DFT results

Crystal  Symmetry  Case  Method  Remark  Result
HfSeTe  Cm  neutral Se vacancy (site 3 of 3), 27-atom cell, from the pure elements  PET-OMAD-S (machine-learned potential)  doubtful: it includes the strain energy of another functional's geometry  formation energy 3.19 eV
Ti2MoGe2  P4/mbm  -  DFT-PBEsol  without LO-TO splitting  highest-frequency Γ mode without LO–TO splitting 341 cm^-1
NbVIr6  P-6m2  -  DFT-r2SCAN  -  formation enthalpy -0.59 eV per atom
Rb2PtH6  Fm-3m  -  DFT (LDA)  -  theoretical width of the largest electronic gap close to EF 3.712 eV; theoretical electronic gap between occupied and empty levels 3.712 eV
ordered CdS0.5Se0.5  Pmm2, orthorhombic  Te(S) (site 2 of 2), 1 in every 6 substituted  DFT-HSE06  -  theoretical width of the largest electronic gap close to EF 1.633 eV; theoretical electronic gap between occupied and empty levels 1.633 eV
Cs2TeO2F4  C2/m, monoclinic  Cl(O), 1 in every 8 substituted  r2SCAN+D3(BJ)-ATM  -  net spin magnetisation per cell 1 μB; highest spin moment of any atom 0.254 μB
scheelite-type BaMoO4  I41/a  (001) surface, 12.6 Å film  v2-sregTM  -  E_vac − E_VBM 7.01 eV
ordered BiSbAs1.5P0.5  Cm, monoclinic  -  MACE-MPA-0 (machine-learned potential)  -  arithmetic mean of the Voigt and Reuss shear moduli 14.94 GPa; Young's modulus (Voigt–Reuss–Hill average) 39.53 GPa; frequency of the highest optical mode at Γ in the computed cell 224.5 cm^-1; formation energy referenced to the Pm phases of BiSbAs2 and BiSbP2 3.361 meV per atom; isotropic Poisson ratio (VRH) 0.323; longitudinal wave velocity of the polycrystalline aggregate 2.889 km s⁻¹
ZrTi5N6  P4/mmm, tetragonal  V(N)^0 (site 2 of 4), cell size N_atoms = 48  HSE12  -  electronic density of states near the Fermi level (within about 0.4 eV) 0.319 states/eV per atom
Y2Zr2N3  C2/m  (001) surface, 5.5 Å film  LDA (VWN)  -  theoretical electronic band gap 0.00 eV
PbSbO2I  -  (110) film, about 11 Å thick (on the ordered crystal's own axes)  rMS-RPBEl  -  E_vac − E_VBM 5.77 eV
MnCo5Ga2(100) surface  I4/mmm, tetragonal  d_slab = 4.0 Å  DFT-PBEsol  -  total magnetic moment per atom 1.26 μB per atom